First-principles data

r2SCAN predicts that Hf4PtCu (space group #65) has a volume of 19.0 Å³ per atom.

r2SCAN gives HoFeC2 (space group #38) an elastic constant (C11) of 201 GPa, an elastic constant (C12) of 66.1 GPa, an elastic constant (C13) of 101 GPa, an elastic constant (C22) of 405 GPa, an elastic constant (C23) of 138 GPa and an elastic constant (C33) of 319 GPa.

r2SCAN predicts that CaMgAu2Ga2 (space group #164) has an electrons per atom (filled shells, Au 5d) of 9.6, a band centre from the Fermi level (filled shells, Au 5d) of -5.26 eV, an electrons per atom (filled shells, Ga 4s) of 1.5, a band centre from the Fermi level (filled shells, Ga 4s) of -6.52 eV, an electrons per atom (filled shells, Ga 4p) of 2.9 and a band centre from the Fermi level (filled shells, Ga 4p) of -2.94 eV.

r2SCAN gives Zr3Ni4Bi2Sb2 (space group #121) an electron density of states mass of 2.1 m_e, an effective density of conduction states at 300 K of 7.5e+19 per cm³, a distance to the next conduction band of 0.00 eV, a hole mass of 1.1 m_e, a hole density of states mass of 1.9 m_e and an effective density of valence states at 300 K of 6.8e+19 per cm³.

r2SCAN gives Y2Co3Si (space group #194) a mean spins with what they induce (Co) of 1.17 μB.

r2SCAN gives Ba5Ag2Au (space group #15) a states at the Fermi level of 0.87 per eV per atom.

r2SCAN gives Zn3Ga8 (space group #221) (remark: metallic, and in good metals electrons carry most of the heat) a bulk over shear modulus of 2.31, a longitudinal sound speed of 4.04 km/s, a transverse sound speed of 2.12 km/s, a mean sound speed of 2.37 km/s, a Debye temperature of 268 K and a minimum lattice thermal conductivity of 0.67 W/(m K).

r2SCAN predicts that Rh2SnAs (space group #11) has an elastic constant (C11) of 289 GPa, an elastic constant (C12) of 123 GPa, an elastic constant (C13) of 117 GPa, an elastic constant (C22) of 213 GPa, an elastic constant (C23) of 116 GPa and an elastic constant (C33) of 202 GPa.

r2SCAN gives Mg4ZnGa3 (space group P4/mmm) a reflectance (450 nm) of 66 %, a reflectance (550 nm) of 83 %, a reflectance (633 nm) of 93 % and a reflectance (650 nm) of 94 %.

r2SCAN predicts that La2Pd3AuAs4 (space group #115) has an absorption of a small sphere in water (400 to 700 nm) of 16 μm²/μm³ and an absorption of a small sphere in water (700 to 1350 nm) of 7.7 μm²/μm³.

r²SCAN+rVV10 predicts that NiNSe (space group #14) has a colour CIELAB (L*) of 73, a colour CIELAB (a*) of -1, a colour CIELAB (b*) of 12 and a colour CIELAB (C*) of 12.

r2SCAN predicts that Ca2Pd2ZnGa (space group #72) has a mean Bader basin volume (Ca) of 15.3 Å³, a mean Bader basin volume (Pd) of 31.8 Å³, a mean Bader basin volume (Zn) of 16.0 Å³ and a mean Bader basin volume (Ga) of 16.6 Å³.